transition-state theory with Eckart tunneling on PW6B95-D3(BJ)//ωB97X-D3(BJ) (ωB97X-V for some structures) predicts that the metathesis reaction WF<sub>6</sub> + Al(CH<sub>3</sub>)<sub>2</sub>Cl → WClF<sub>5</sub> + Al(CH<sub>3</sub>)<sub>2</sub>F in the gas phase (remark: not checked against measurements) has a log10 of the high-pressure-limit rate constant (cm³ molecule⁻¹ s⁻¹) at 100 °C of -17.7, a log10 of the high-pressure-limit rate constant (cm³ molecule⁻¹ s⁻¹) at 200 °C of -17.1, a log10 of the high-pressure-limit rate constant (cm³ molecule⁻¹ s⁻¹) at 300 °C of -16.6 and a log10 of the high-pressure-limit rate constant (cm³ molecule⁻¹ s⁻¹) at 400 °C of -16.3. transition-state theory with Eckart tunneling on PW6B95-D3(BJ)//ωB97X-D3(BJ) predicts that the gas-phase reaction RuCp2 + SiH(NH2)3 → RuHCp + Si(NH2)3(cyclo[CHCHCHCHCH]) (second reactant: a molecular model of a hydride on nitride; surface modeled: silicon nitride) (remark: not checked against measurements; in ωB97M-V at 300 °C it's limited by the products' separation, so only an upper bound; another of the model's groups binds in the highest saddle, which may lie too low) has a log10 of the high-pressure-limit rate constant (cm³ molecule⁻¹ s⁻¹) at 100 °C of -55.5, a log10 of the high-pressure-limit rate constant (cm³ molecule⁻¹ s⁻¹) at 200 °C of -45.1, a log10 of the high-pressure-limit rate constant (cm³ molecule⁻¹ s⁻¹) at 300 °C of -38.4 and a log10 of the high-pressure-limit rate constant (cm³ molecule⁻¹ s⁻¹) at 400 °C of -33.7. transition-state theory with Eckart tunneling on ωB97M-V//ωB97X-D3(BJ) predicts that the gas-phase reaction MoOCl4 + Si(OOH)(OSiH3)3 → MoO(OOSi(OSiH3)3)Cl3 + HCl (second reactant: a molecular model of a hydroperoxide; surface modeled: silica) (remark: not checked against measurements) has a log10 of the high-pressure-limit rate constant (cm³ molecule⁻¹ s⁻¹) at 100 °C of -18.4, a log10 of the high-pressure-limit rate constant (cm³ molecule⁻¹ s⁻¹) at 200 °C of -18.0, a log10 of the high-pressure-limit rate constant (cm³ molecule⁻¹ s⁻¹) at 300 °C of -17.8 and a log10 of the high-pressure-limit rate constant (cm³ molecule⁻¹ s⁻¹) at 400 °C of -17.6. transition-state theory with Eckart tunneling on PW6B95-D3(BJ)//ωB97X-D3(BJ) gives the gas-phase ligand exchange CrO2Cl2 + Zn(C2H5)2 → CrO2(C2H5)Cl + Zn(C2H5)Cl (remark: not checked against measurements) a log10 of the high-pressure-limit rate constant (cm³ molecule⁻¹ s⁻¹) at 100 °C of -17.6, a log10 of the high-pressure-limit rate constant (cm³ molecule⁻¹ s⁻¹) at 200 °C of -17.2, a log10 of the high-pressure-limit rate constant (cm³ molecule⁻¹ s⁻¹) at 300 °C of -16.9 and a log10 of the high-pressure-limit rate constant (cm³ molecule⁻¹ s⁻¹) at 400 °C of -16.7. transition-state theory with Eckart tunneling on r²SCAN-D4//ωB97X-D3(BJ) gives the vapor-phase conversion of TaCl₅ to Ta(CH₃N(CH₃)NH)Cl₄ by protonolysis with (CH₃)₂NNH₂ (byproduct HCl) (remark: the same calculation in ωB97M-V missed its lab check on rates) a log10 of the high-pressure-limit rate constant (cm³ molecule⁻¹ s⁻¹) at 100 °C of -14.1, a log10 of the high-pressure-limit rate constant (cm³ molecule⁻¹ s⁻¹) at 200 °C of -14.4, a log10 of the high-pressure-limit rate constant (cm³ molecule⁻¹ s⁻¹) at 300 °C of -14.5 and a log10 of the high-pressure-limit rate constant (cm³ molecule⁻¹ s⁻¹) at 400 °C of -14.5. transition-state theory with Eckart tunneling on ωB97M-V//ωB97X-D3(BJ) gives the protonolysis reaction MoCl<sub>5</sub> + CH<sub>3</sub>CH(CH<sub>3</sub>)OH → Mo(CH<sub>3</sub>CH(CH<sub>3</sub>)O)Cl<sub>4</sub> + HCl in the gas phase (remark: this method missed its lab check on rates) a log10 of the high-pressure-limit rate constant (cm³ molecule⁻¹ s⁻¹) at 100 °C of -14.8, a log10 of the high-pressure-limit rate constant (cm³ molecule⁻¹ s⁻¹) at 200 °C of -15.0, a log10 of the high-pressure-limit rate constant (cm³ molecule⁻¹ s⁻¹) at 300 °C of -15.1 and a log10 of the high-pressure-limit rate constant (cm³ molecule⁻¹ s⁻¹) at 400 °C of -15.1. transition-state theory with Eckart tunneling on PW6B95-D3(BJ)//ωB97X-D3(BJ) gives the gas-phase oxidative addition CuCl + NH3 → CuH(NH2)Cl (remark: the same calculation in ωB97M-V missed its lab check on rates; needs a change of spin, so may be far slower; may be far slower at low pressure; the pair may be trapped as a complex; a path in another spin may be far faster) a common logarithm of the limiting high-pressure second-order rate constant in cm³/(molecule·s) at 100 °C via the triplet pathway of -47.9, a common logarithm of the limiting high-pressure second-order rate constant in cm³/(molecule·s) at 200 °C via the triplet pathway of -40.4, a common logarithm of the limiting high-pressure second-order rate constant in cm³/(molecule·s) at 300 °C via the triplet pathway of -35.4 and a common logarithm of the limiting high-pressure second-order rate constant in cm³/(molecule·s) at 400 °C via the triplet pathway of -31.8. transition-state theory with Eckart tunneling on ωB97M-V//ωB97X-D3(BJ) gives the gas-phase reaction HfCl4 + Si(OSiH3)3 → HfCl3 + SiCl(OSiH3)3 (second reactant: a molecular model of an E′ centre, which is a threefold Si with an unpaired electron; surface modeled: silica) (remark: not checked against measurements; another of the model's groups binds in the highest saddle, which may lie too low; overstated, as the saddle lies below the reactants; strong spin-orbit coupling is left out) a log10 of the high-pressure-limit rate constant (cm³ molecule⁻¹ s⁻¹) at 100 °C of -14.0, a log10 of the high-pressure-limit rate constant (cm³ molecule⁻¹ s⁻¹) at 200 °C of -14.5, a log10 of the high-pressure-limit rate constant (cm³ molecule⁻¹ s⁻¹) at 300 °C of -14.7 and a log10 of the high-pressure-limit rate constant (cm³ molecule⁻¹ s⁻¹) at 400 °C of -14.9. transition-state theory with Eckart tunneling on PW6B95-D3(BJ)//ωB97X-D3(BJ) predicts that the gas-phase oxidative addition Pt(CH3)2(cod) + HCl → PtH(CH3)2(cod)Cl (cod: 1,5-cyclooctadiene) (remark: the same calculation in ωB97M-V missed its lab check on rates; may be far slower at low pressure) has a log10 of the high-pressure-limit rate constant (cm³ molecule⁻¹ s⁻¹) at 100 °C of -26.8, a log10 of the high-pressure-limit rate constant (cm³ molecule⁻¹ s⁻¹) at 200 °C of -23.9, a log10 of the high-pressure-limit rate constant (cm³ molecule⁻¹ s⁻¹) at 300 °C of -22.0 and a log10 of the high-pressure-limit rate constant (cm³ molecule⁻¹ s⁻¹) at 400 °C of -20.6. transition-state theory with Eckart tunneling on ωB97M-V//ωB97X-D3(BJ) gives the gas-phase reaction BCl<sub>3</sub> + N<sub>2</sub>H<sub>4</sub> → BCl<sub>2</sub>NHNH<sub>2</sub> + HCl (remark: this method missed its lab check on rates) a log10 of the high-pressure-limit rate constant (cm³ molecule⁻¹ s⁻¹) at 100 °C of -14.5, a log10 of the high-pressure-limit rate constant (cm³ molecule⁻¹ s⁻¹) at 200 °C of -14.4, a log10 of the high-pressure-limit rate constant (cm³ molecule⁻¹ s⁻¹) at 300 °C of -14.2 and a log10 of the high-pressure-limit rate constant (cm³ molecule⁻¹ s⁻¹) at 400 °C of -14.1. transition-state theory with Eckart tunneling on r²SCAN-D4//ωB97X-D3(BJ) gives the gas-phase ligand exchange Cu(Me-amd) + Si2H6 → CuH + CH3NC(CH3)N(CH3)SiH2SiH3 (Me-amd: N,N'-dimethylacetamidinate) (remark: not checked against measurements; overstated, as the saddle lies below the reactants; the pair may be trapped as a complex) a log10 of the high-pressure-limit rate constant (cm³ molecule⁻¹ s⁻¹) at 100 °C of -9.8, a log10 of the high-pressure-limit rate constant (cm³ molecule⁻¹ s⁻¹) at 200 °C of -9.9, a log10 of the high-pressure-limit rate constant (cm³ molecule⁻¹ s⁻¹) at 300 °C of -10.0 and a log10 of the high-pressure-limit rate constant (cm³ molecule⁻¹ s⁻¹) at 400 °C of -10.1. transition-state theory with Eckart tunneling on ωB97M-V//ωB97X-D3(BJ) gives the gas-phase reaction SnCl<sub>4</sub> + CH<sub>3</sub>OH → Sn(CH<sub>3</sub>O)Cl<sub>3</sub> + HCl (remark: this method missed its lab check on rates) a log10 of the high-pressure-limit rate constant (cm³ molecule⁻¹ s⁻¹) at 100 °C of -20.7, a log10 of the high-pressure-limit rate constant (cm³ molecule⁻¹ s⁻¹) at 200 °C of -19.2, a log10 of the high-pressure-limit rate constant (cm³ molecule⁻¹ s⁻¹) at 300 °C of -18.2 and a log10 of the high-pressure-limit rate constant (cm³ molecule⁻¹ s⁻¹) at 400 °C of -17.5. transition-state theory with Eckart tunneling on PW6B95-D3(BJ)//ωB97X-D3(BJ) predicts that the gas-phase protolysis SiCl4 + HI → SiCl3I + HCl (remark: the same calculation in ωB97M-V missed its lab check on rates) has a log10 of the high-pressure-limit rate constant (cm³ molecule⁻¹ s⁻¹) at 100 °C of -37.0, a log10 of the high-pressure-limit rate constant (cm³ molecule⁻¹ s⁻¹) at 200 °C of -31.8, a log10 of the high-pressure-limit rate constant (cm³ molecule⁻¹ s⁻¹) at 300 °C of -28.5 and a log10 of the high-pressure-limit rate constant (cm³ molecule⁻¹ s⁻¹) at 400 °C of -26.1. transition-state theory with Eckart tunneling on ωB97M-V//ωB97X-D3(BJ) predicts that the gas-phase protolysis ScCp3 + HCOOH → Sc(HCOO)Cp2 + CpH (remark: this method missed its lab check on rates; overstated, as the saddle lies below the reactants) has a log10 of the high-pressure-limit rate constant (cm³ molecule⁻¹ s⁻¹) at 100 °C of -9.5, a log10 of the high-pressure-limit rate constant (cm³ molecule⁻¹ s⁻¹) at 200 °C of -9.6, a log10 of the high-pressure-limit rate constant (cm³ molecule⁻¹ s⁻¹) at 300 °C of -10.1 and a log10 of the high-pressure-limit rate constant (cm³ molecule⁻¹ s⁻¹) at 400 °C of -10.6. transition-state theory with Eckart tunneling on ωB97M-V//ωB97X-D3(BJ) gives the metathesis reaction BCl<sub>3</sub> + SiH<sub>2</sub>Cl<sub>2</sub> → BHCl<sub>2</sub> + SiHCl<sub>3</sub> in the gas phase (remark: not checked against measurements) a log10 of the high-pressure-limit rate constant (cm³ molecule⁻¹ s⁻¹) at 100 °C of -28.1, a log10 of the high-pressure-limit rate constant (cm³ molecule⁻¹ s⁻¹) at 200 °C of -25.3, a log10 of the high-pressure-limit rate constant (cm³ molecule⁻¹ s⁻¹) at 300 °C of -23.4 and a log10 of the high-pressure-limit rate constant (cm³ molecule⁻¹ s⁻¹) at 400 °C of -22.0. transition-state theory with Eckart tunneling on PBE0-D3(BJ)//ωB97X-D3(BJ) gives the gas-phase reaction MoO2Br2 + Si(OCH3)(OSiH3)3 → MoO(OSi(OSiH3)3)(CH3O)Br2 (second reactant: a molecular model of a methoxy group; surface modeled: silica) (remark: not checked against measurements; part of the path wasn't followed, so the barrier may be higher) a log10 of the high-pressure-limit rate constant (cm³ molecule⁻¹ s⁻¹) at 100 °C of -23.2, a log10 of the high-pressure-limit rate constant (cm³ molecule⁻¹ s⁻¹) at 200 °C of -22.1, a log10 of the high-pressure-limit rate constant (cm³ molecule⁻¹ s⁻¹) at 300 °C of -21.3 and a log10 of the high-pressure-limit rate constant (cm³ molecule⁻¹ s⁻¹) at 400 °C of -20.7. transition-state theory with Eckart tunneling on ωB97M-V//ωB97X-D3(BJ) predicts that SiCl<sub>4</sub> + SiH<sub>2</sub>Cl<sub>2</sub> → SiHCl<sub>2</sub>SiCl<sub>3</sub> + HCl (silylation, gas phase) (remark: not checked against measurements) has a log10 of the high-pressure-limit rate constant (cm³ molecule⁻¹ s⁻¹) at 100 °C of -53.8, a log10 of the high-pressure-limit rate constant (cm³ molecule⁻¹ s⁻¹) at 200 °C of -45.4, a log10 of the high-pressure-limit rate constant (cm³ molecule⁻¹ s⁻¹) at 300 °C of -39.9 and a log10 of the high-pressure-limit rate constant (cm³ molecule⁻¹ s⁻¹) at 400 °C of -36.0. transition-state theory with Eckart tunneling on PBE0-D3(BJ)//ωB97X-D3(BJ) predicts that the gas-phase reaction H2O + SiH(OSiH3)3 → H2 + Si(OH)(OSiH3)3 (second reactant: a molecular model of a hydride; surface modeled: silica) (remark: not checked against measurements) has a log10 of the high-pressure-limit rate constant (cm³ molecule⁻¹ s⁻¹) at 100 °C of -31.7, a log10 of the high-pressure-limit rate constant (cm³ molecule⁻¹ s⁻¹) at 200 °C of -28.0, a log10 of the high-pressure-limit rate constant (cm³ molecule⁻¹ s⁻¹) at 300 °C of -25.4 and a log10 of the high-pressure-limit rate constant (cm³ molecule⁻¹ s⁻¹) at 400 °C of -23.6.